DFT results

Compound & Symmetry & Functional & Mean distance from the Sb site to its 3 nearest neighbours [Å] \\
\hline
SbI2 & No. 12 & rev-vdW-DF2 & 3.049 \\